DFT results

When the reaction O-H* + InMe3 → O-InMe2* + CH4 (InMe3 = trimethylindium) at a full inhibitor layer of (dimethylamino)trimethylsilane (bound by SiMe3(NMe2) + H* → SiC3H9* + C2H7N; 2.8 per nm²), less one molecule per cell, on amorphous SiO2 with 4.1×10¹⁴ OH/cm² (1.45 nm² cell) is calculated with r²SCAN+rVV10 (remark: not checked against measurements; one patch of a glass that a learned potential made; the slab has a lower form), the transition-state energy (relative to the separated reactants) is -0.06 eV, the activation barrier (from the adsorbed state) is 0.66 eV, the shift of the transition-state energy by the inhibitor (inhibited less uninhibited surface, each at its best site) is 0.56 eV, the reaction energy (from the separated reactants to the adsorbed products) is -1.77 eV and the reaction energy (from the separated reactants to the separated products) is -1.57 eV.
We ran rev-vdW-DF2//r²SCAN+rVV10 on the reaction AlCl3 → AlCl2* + Cl* at a full inhibitor layer of aniline (bound by aniline → C6H6N* + ½ H2; 1.9 per nm²), less one molecule per cell, on bare ruthenium(0001) (1.57 nm² cell) (remark: not checked against measurements) and found that its transition-state energy (relative to the separated reactants) is -2.43 eV, its activation barrier (from the adsorbed state) is 0.03 eV, its shift of the transition-state energy by the inhibitor (inhibited less uninhibited surface, each at its best site) is -0.17 eV and its reaction energy (from the separated reactants to the adsorbed products) is -2.85 eV.
When the reaction MoOCl4 → MoOCl3* + Cl* at a full inhibitor layer of butylphosphonic acid (bound by BuPO3H2 → PC4H10O3* + ½ H2; 5.4 per nm²), less one molecule per cell, on bare W(110) (1.48 nm² cell) is calculated with optB88-vdW//r²SCAN+rVV10 (remark: not checked against measurements; the inhibitors move aside, over an unknown barrier; the reference layer relaxed to a lower form), the transition-state energy (relative to the separated reactants) is -1.51 eV.
We ran r²SCAN+rVV10 on the reaction [C5H7O2]* + HfCp2Cl2 → Cl* + [C5H7O2]Hf(C5H5)2Cl (HfCp2Cl2 = dichlorobis(cyclopentadienyl)hafnium) at a full inhibitor layer of acetylacetone (enol) (bound by Hacac + NH2* → C5H7O2* + NH3; 3.4 per nm²), less one molecule per cell, on amorphous Si3N4 with surface densities of 4.3 NH2 and 4.3 NH per nm² (1.16 nm² cell) (remark: not checked against measurements; a higher saddle may lie on the way; from a constrained structure, not a true saddle; its edge-sharing tetrahedra may be unusually reactive; one patch of a glass that a learned potential made; the slab has a lower form) and found that its transition-state energy (relative to the separated reactants) is 2.79 eV and its activation barrier (from the adsorbed state) is 3.76 eV.
When the reaction O-H* + HfCp2Me2 → O-Hf(C5H5)2Me* + CH4 (HfCp2Me2 = bis(cyclopentadienyl)dimethylhafnium) at a full inhibitor layer of (dimethylamino)trimethylsilane (bound by SiMe3(NMe2) + H* → SiC3H9* + C2H7N; 2.5 per nm²) on amorphous HfO2 with 6.7 OH per nm² (1.19 nm² cell) is calculated with optB88-vdW//r²SCAN+rVV10 (remark: not checked against measurements; one patch of a glass that a learned potential made), the transition-state energy (relative to the separated reactants) is 1.12 eV, the activation barrier (from the adsorbed state) is 2.13 eV, the shift of the transition-state energy by the inhibitor (inhibited less uninhibited surface, each at its best site) is 1.58 eV, the reaction energy (from the separated reactants to the adsorbed products) is -1.21 eV and the reaction energy (from the separated reactants to the separated products) is -1.01 eV.
We ran r²SCAN+rVV10 on the reaction MoCl5 → MoCl4* + Cl* at a full inhibitor layer of (dimethylamino)trimethylsilane (bound by SiMe3(NMe2) + H* → SiC3H9* + C2H7N; 2.5 per nm²), less one molecule per cell, on non-crystalline RuO2 skin on Ru(0001) carrying 3.8 OH groups per nm² (native oxide of ruthenium, modelled) (1.57 nm² cell) (remark: not checked against measurements; one patch of a glass that a learned potential made) and found that its transition-state energy (relative to the separated reactants) is -1.41 eV, its activation barrier (from the adsorbed state) is 0.12 eV, its shift of the transition-state energy by the inhibitor (inhibited less uninhibited surface, each at its best site) is 0.84 eV and its reaction energy (from the separated reactants to the adsorbed products) is -1.48 eV.
We ran rev-vdW-DF2//r²SCAN+rVV10 on the reaction O-H* + Mo(MeCp)(CO)2(NO) → O-Mo(CO)2(NO)* + MeCpH (Mo(MeCp)(CO)2(NO) = dicarbonyl(methylcyclopentadienyl)(nitrosyl)molybdenum) at a full inhibitor layer of acetylacetone (enol) (bound by Hacac + OH* → C5H7O2* + H2O; 3.6 per nm²), less one molecule per cell, on amorphous Al2O3 with 7.2×10¹⁴ OH/cm² (1.11 nm² cell) (remark: not checked against measurements; one patch of a glass that a learned potential made; the slab has a lower form) and found that its transition-state energy (relative to the separated reactants) is 1.45 eV, its activation barrier (from the adsorbed state) is 2.03 eV, its shift of the transition-state energy by the inhibitor (inhibited less uninhibited surface, each at its best site) is 1.15 eV, its reaction energy (from the separated reactants to the adsorbed products) is 0.90 eV and its reaction energy (from the separated reactants to the separated products) is 0.80 eV.
We ran HSE06-D3(BJ)//r²SCAN+rVV10 on the reaction Hf(NMe2)4 → Hf(NMe2)3* + NMe2* (Hf(NMe2)4 = tetrakis(dimethylamido)hafnium) at a full inhibitor layer of bis(dimethylamino)dimethylsilane (bound by SiMe2(NMe2)2 + H* → SiC4H12N* + C2H7N; 1.4 per nm²) on Cu2O(100) with a bridging OH density of 5.6 nm⁻², as a model of the native oxide on Cu (1.43 nm² cell) (remark: not checked against measurements; from a constrained structure, not a true saddle) and found that its transition-state energy (relative to the separated reactants) is 2.13 eV and its activation barrier (from the adsorbed state) is 3.14 eV.
We ran r²SCAN+rVV10 on the reaction MoO2Cl2 → MoO2Cl* + Cl* at a full inhibitor layer of trimethylamine (bound by NMe3 → C3H8N* + ½ H2; 3.3 per nm²), less one molecule per cell, on bare Mo(110) (1.54 nm² cell) (remark: not checked against measurements; an unconfirmed saddle; its electronic state is in doubt) and found that its transition-state energy (relative to the separated reactants) is -4.92 eV.
We ran rev-vdW-DF2 on r²SCAN+rVV10 geometries on the reaction Zr-O + NH3 → Zr-NH2 + H-O of one molecule with one Zr-O bond in ZrO2 in the amorphous state (at one 2.03 Å bond picked for a low transition state, with the attacked Zr bonded to 7 O, and the leaving O to 3 Zr at angles of 106° and 110° to the bond) (remark: barely checked against measurements; a learned potential made the glass; other bonds change too; probably about 0.2 eV too low, to judge by coupled cluster on molecules; the search is unsure in glasses with a metal; the attacked bond doesn't fully break) and found that its transition-state energy (relative to the free gas and the empty glass) is 0.37 eV.
We ran optB88-vdW//r²SCAN+rVV10 on the reaction HfCl4 → HfCl3* + Cl* at a full inhibitor layer of bis(dimethylamino)dimethylsilane (bound by SiMe2(NMe2)2 → SiC6H17N2* + ½ H2; 1.2 per nm²) on bare platinum(111) (1.67 nm² cell) (remark: not checked against measurements) and found that its transition-state energy (relative to the separated reactants) is -2.12 eV, its activation barrier (from the adsorbed state) is 0.37 eV, its shift of the transition-state energy by the inhibitor (inhibited less uninhibited surface, each at its best site) is -0.89 eV and its reaction energy (from the separated reactants to the adsorbed products) is -2.20 eV.
We ran r²SCAN+rVV10 on the reaction C=C + HF → C(F)-CH of one molecule with one C=C bond in a-C:H (36 at.% H, C96H54) (at one 1.37 Å bond picked for a low product, with the attacked C bonded to 1 H and 2 C, and the double bond's other C to 3 C at angles of 108° and 127° to the bond) (remark: barely checked against measurements; the glass is a bond-switching model; probably about 0.2 eV too low, to judge by coupled cluster on molecules) and found that its transition-state energy (relative to the free gas and the empty glass) is 2.03 eV and its activation barrier (from the molecule's lowest state beside the bond) is 2.45 eV.
When the reaction Si-H + HF → Si-F + H2 of one molecule with one Si-H bond in hydrogenated a-SiCN containing 21 atom % H (Si46N32C26H28 supercell) (at one 1.47 Å bond picked for a low transition state, with the attacked Si bonded to 1 H, 2 N and 1 C, and the leaving H to 1 Si) is calculated with rev-vdW-DF2 on r²SCAN+rVV10 geometries (remark: barely checked against measurements; the glass is a bond-switching model; other bonds change too; this glass's gap and easiest reactions may be those of defects; probably about 0.2 eV too low, to judge by coupled cluster on molecules; the highest of 3 saddles; the H passes by way of another atom; a higher saddle may lie on the way), the transition-state energy (relative to the free gas and the empty glass) is 0.56 eV and the activation barrier (from the molecule's lowest state beside the bond) is 0.65 eV.
When the reaction HfCp(NMe2)3 → Hf(C5H5)(NMe2)2* + NMe2* (HfCp(NMe2)3 = (cyclopentadienyl)tris(dimethylamido)hafnium) at a full inhibitor layer of 1-hexyne (bound by BuCCH → C6H9* + ½ H2; 6.1 per nm²) on bare copper(111) (1.48 nm² cell) is calculated with rev-vdW-DF2//r²SCAN+rVV10 (remark: not checked against measurements; a surface atom is drawn up, over an unknown barrier; from a constrained structure, not a true saddle; its electronic state is in doubt), the transition-state energy (relative to the separated reactants) is 3.76 eV, the activation barrier (from the adsorbed state) is 4.18 eV and the shift of the transition-state energy by the inhibitor (inhibited less uninhibited surface, each at its best site) is 3.95 eV.
When the reaction [C2H3O2]* + Ru(tmm)(CO)3 → [C2H3O2]Ru(tmm)(CO)2* + CO (Ru(tmm)(CO)3 = tricarbonyl(trimethylenemethane)ruthenium) at a full inhibitor layer of acetic acid (bound by AcOH + OH* → C2H3O2* + H2O; 4.1 per nm²), less one molecule per cell, on amorphous MoO3 with 4.1 × 10¹⁴ OH/cm² (model of Mo native oxide) (1.46 nm² cell) is calculated with optB88-vdW//r²SCAN+rVV10 (remark: not checked against measurements; a structure isn't fully relaxed; an unconfirmed saddle; one patch of a glass that a learned potential made; the reference layer relaxed to a lower form), the transition-state energy (relative to the separated reactants) is 1.03 eV and the activation barrier (from the adsorbed state) is 1.75 eV.
When the reaction O-H* + MoO2Cl2 → O-MoOCl2(OH)* at a full inhibitor layer of bis(dimethylamino)dimethylsilane (bound by SiMe2(NMe2)2 + H* → SiC4H12N* + C2H7N; 3.1 per nm²), less one molecule per cell, on amorphous Ta2O5 with 4.7×10¹⁴ OH/cm² (1.27 nm² cell) is calculated with r²SCAN+rVV10 (remark: not checked against measurements; one patch of a glass that a learned potential made; other bonds change too; the slab has a lower form), the transition-state energy (relative to the separated reactants) is 0.03 eV, the activation barrier (from the adsorbed state) is 0.49 eV, the shift of the transition-state energy by the inhibitor (inhibited less uninhibited surface, each at its best site) is 1.68 eV and the reaction energy (from the separated reactants to the adsorbed products) is -0.82 eV.